{"compound": "thermal ALD of Mo on Mo(110) from MoCl4, then CH3CH(CH3)OH", "system": "doses: 10 Pa for 2 s then 100 Pa for 10 s, with 5 s purges", "method": "a mean-field microkinetic model on r²SCAN+rVV10//rev-vdW-DF2 (worse than guessing on published processes)", "remark": "this model missed its lab check; no growth of Mo, with solid MoCl2 favoured; that may be false, as this functional puts deposition too far uphill", "net GPC (Mo, 400 °C) [atoms/nm²]": 0.00}
{"compound": "amorphous SiO2 network", "system": "one He atom, site of lowest insertion energy in one supercell, nearest atom of the unperturbed glass 3.23 Å from its center, tightest contact He–O 3.23 Å", "method": "PBE0-D3(BJ) on r²SCAN+rVV10 geometries", "remark": "not checked against measurements; a learned potential made the glass", "solution energy (relative to the free gas, negative if bound) [eV]": -0.05}
{"compound": "gas-phase dissociative electron attachment e⁻ + MoCp2(OMe) → MoCp2⁻ + OCH3", "method": "PBE0-D3(BJ)//ωB97X-D3(BJ)", "remark": "not checked against measurements", "thermodynamic threshold (T = 0 K) [eV]": 2.04}
{"compound": "short-circuited MoSi2(110)/wurtzite GaN(0001)/MoSi2(110) capacitor", "system": "8 cation planes thick, tetragonal MoSi2 strained to fit the film, single domain, planes counted from the interface that the polarization points away from", "method": "r²SCAN+rVV10", "remark": "not checked against measurements; the electrode is strained by up to 5.8%; an electrode reconstructed; an interface reacted", "local density of states at the Fermi energy in cation plane 1 [per eV per cation]": 0.015, "local density of states at the Fermi energy in cation plane 2 [per eV per cation]": 0.0014, "local density of states at the Fermi energy in cation plane 3 [per eV per cation]": 0.00025, "local density of states at the Fermi energy in cation plane 4 [per eV per cation]": 0.00016, "local density of states at the Fermi energy in cation plane 5 [per eV per cation]": 0.00056, "local density of states at the Fermi energy in cation plane 6 [per eV per cation]": 0.0039}
{"compound": "low-density non-crystalline InGaZnO4 (mass density 4.75 g/cm³)", "system": "Zn atom (bonded to 3 O; 2.54 Å from the defect) at interstitial H (charge -1; as a hydroxyl; nearest metals Zn at 2.4 Å, In at 2.5 Å, Zn at 2.5 Å, Zn at 2.9 Å and Ga at 3.1 Å)", "method": "DFT (r2SCAN)", "remark": "such values missed their lab check; a learned potential made the glass; metals trap two of the electrons, and in HSE06 such forms are almost never as stable as charge +1", "QCC C_Q for Zn-67 [MHz]": -49.5, "quadrupolar asymmetry parameter ηQ": 0.71}
{"compound": "wurtzite Al0.75Sc0.25N doped with 8.33% B on the cation sites", "system": "(0001) monodomain film, in-plane biaxial strain +1%, a single quasi-random Al32Sc12B4N48 configuration", "method": "DFT-LDA", "remark": "the same calculation in r2SCAN+rVV10 missed its lab check", "piezoelectric charge constant d33,f of a clamped film, perpendicular to the film plane [pm/V]": 14.50}
{"compound": "gas-phase reaction MoO2Cl2 → MoOCl2 + O", "method": "a collision-limit estimate on CCSD(T)//PBE0-D3(BJ)", "remark": "not checked against measurements", "upper-bound log10 k(p→∞) at 200 °C, with k in s⁻¹": -46.8, "upper-bound log10 k(p→∞) at 300 °C, with k in s⁻¹": -35.4, "upper-bound log10 k(p→∞) at 400 °C, with k in s⁻¹": -27.5}
{"compound": "o-Hf0.5Zr0.5O2(100) on a-SiO2", "system": "O atom (bonded to 1 H at 0.97 Å, 1 Hf at 2.08 Å and 1 Zr at 2.20 Å; bonded to the added H; 3.2 Å into the orthorhombic Hf0.5Zr0.5O2 from the interface) at interstitial H (charge +1; 2.2 Å into the orthorhombic Hf0.5Zr0.5O2 from the interface) in a stack", "method": "HSE06 ΔSCF", "remark": "atoms' shifts narrowly missed their lab check; one small model of the interface; the alloy is an ordered stand-in", "core-level O 1s binding-energy shift (relative to the mean line inside the orthorhombic Hf0.5Zr0.5O2 without the defect) [eV]": 1.43}
{"compound": "gaseous SiH3(Me-amd)⁻", "system": "doublet, anion of: (N,N'-dimethylacetamidinato)silane", "method": "ωB97X-D3(BJ)", "remark": "the ion is at best metastable", "net atomic charge of silicon in the Hirshfeld scheme [e]": 0.19, "Hirshfeld charge of the least positive terminal H on the central Si [e]": -0.18, "maximum partial charge (Hirshfeld) of any monatomic H ligand on the central Si [e]": -0.14, "Hirshfeld charge on the N,N'-dimethylacetamidinato ligand [e]": -0.74, "Hirshfeld Nα − Nβ for the Si atom": 0.05, "minimum Hirshfeld spin population on a terminal H atom bonded to the central Si": 0.00}
{"compound": "amorphous silicon oxycarbide with 9% C and no H (modelled as Si42C10O64)", "system": "reaction Si-O + H2O → Si-OH + H-O of one molecule with one Si-O bond, at one 1.67 Å bond picked for a low transition state, with the attacked Si bonded to 4 O, and the leaving O to 2 Si at an angle of 133° to the bond", "method": "PBE0-D3(BJ) on r²SCAN+rVV10 geometries", "remark": "the glass is a bond-switching model", "theoretical zone-center band gap of the bare supercell before adding the molecule [eV]": 6.71, "theoretical supercell band gap at Γ with the unreacted molecule nearby [eV]": 6.34, "theoretical zone-centre energy gap of the cell at the reaction's saddle point [eV]": 6.78, "theoretical cell bandgap at the Γ point after the reaction [eV]": 6.84}
{"compound": "Si(100)(2×1) with 0.5 ML NH2 and 0.5 ML H paired on each dimer, with NH2 confined to one side of the row", "system": "C atom (in C5H8O2; bonded to 2 C and O) of reacted acetylacetone (enol) (inserted into a surface Si-Si bond), θ = 0.85 nm⁻²", "method": "r²SCAN+rVV10", "remark": "other products may be lower", "min. C-C bond distance [Å]": 1.34, "maximum bond distance r_max(C–C) [Å]": 1.49, "bond length d(C-O) [Å]": 1.36, "height along the surface normal, measured from the adsorbate-free slab's topmost heavy atom [Å]": 1.5}
{"compound": "tetragonal (P42/nmc) Hf0.5Zr0.5O2 with S on 3.12% of the anion sites", "system": "0 GPa, Hf16Zr16O62S2 quasirandom supercell, single configuration", "method": "r²SCAN+rVV10", "remark": "not checked against measurements; the tetragonal cell is distorted, and is tetragonal only on average; the cell is held, and may deform if free", "mean electronic dielectric constant": 5.07}
{"compound": "amorphous indium-zinc oxide (1:1 In:Zn)", "system": "In atom (bonded to 6 O; 3.76 Å from the defect) at an O vacancy holding two H (charge 0; as two H on metals; the missing O was bonded to 2 In and 1 Zn; nearest metals Zn at 1.9 Å, In at 2.0 Å, In at 2.1 Å, In at 3.1 Å and In at 3.4 Å)", "method": "LAK on r²SCAN geometries", "remark": "such values missed their lab check, which had only other elements; a learned potential made the glass; includes a lasting rearrangement of the glass", "QCC C_Q for In-115 [MHz]": 149}
{"compound": "loss of SiCl3 from Al(SiCl3)Cl2 to give AlCl2 in the gas phase", "method": "B2GP-PLYP-D3(BJ)//ωB97X-D3(BJ)", "remark": "not checked against measurements", "BDE at 0 K [eV]": 2.98}
{"compound": "thermal Rh ALD on Rh(111) (Rh(acac)3 + (CH3)3CNH2)", "system": "doses: 10 Pa for 2 s then 100 Pa for 10 s, with 5 s purges, acac: acetylacetonate", "method": "a mean-field microkinetic model on optB88-vdW//rev-vdW-DF2 (worse than guessing on published processes)", "remark": "this model missed its lab check; the model has no sink for the precursor's carbon, so any that stays limits growth; no growth of Rh, with solid C favoured; that may be false, as this functional puts deposition too far uphill; not yet steady", "net GPC (Rh, 100 °C) [atoms/nm²]": 0.00}
{"compound": "GaAs", "system": "H at an interstitial site adjacent to a vacancy on the As sublattice, lowest-energy structure taken separately for each charge", "method": "hybrid DFT (HSE06)", "lowest eigenvalue of the elastic dipole tensor in charge state +2, with the Fermi level at the VBM (positive for lattice expansion) [eV]": 4.8, "middle eigenvalue of the elastic dipole tensor, charge state +2, EF at the valence band maximum (positive for lattice expansion) [eV]": 6.3, "largest principal elastic dipole component, q = +2, Fermi level referenced to and set at the VBM (positive sign for lattice dilation) [eV]": 6.3}